Computed values

baddeleyite-type HfO2, missing O atom, charge state -2, S = 1, O site with 4 Hf neighbors at 2.20 Å on average, approximate C1 symmetry
functional: r2SCAN on HSE06 geometries
remark: the ground state is unsure
net spin on all the Hf atoms: 1.38 electrons
net spin on all the O atoms: 0.62 electrons

Si(100)-(2×1) surface with all dimers doubly occupied by Cl (one per dimer atom), one impact of a neutral 15 eV Ar atom, incident along the normal, aimed at a point 0.1 Å from the highest atom, which is Cl, on a line that passes 0.10 Å from Cl 1.9 Å above the top and 0.67 Å from Si at the top, slab at 0 K, at the moment of the greatest force on the projectile
functional: r2SCAN meta-GGA
remark: not checked against measurements; one trajectory, not a mean
potential energy (relative to the slab at rest and the projectile far away): 8.42 eV